Calculated properties

When the elementary step H2O(ads) + Cl(ads) → HCl(ads) + OH(ads) on tetragonal MoSi2(112) with Si termination is calculated with harmonic transition-state theory on optB88-vdW//rev-vdW-DF2 (remark: the same calculation in rev-vdW-DF2 missed its lab check on barriers), the log10 of the reverse reaction rate per site in s⁻¹ at unit coverages and 300 °C is 11.7.
When the reaction Mo((CH3)3CN)(N(CH3)2)* → Mo((CH3)3CN)* + N(CH3)2* on Mo(321) is calculated with harmonic transition-state theory on r²SCAN+rVV10//rev-vdW-DF2 (remark: the same calculation in rev-vdW-DF2 missed its lab check on barriers), the log10 of the reverse reaction rate per site in s⁻¹ at unit coverages and 300 °C is 2.2.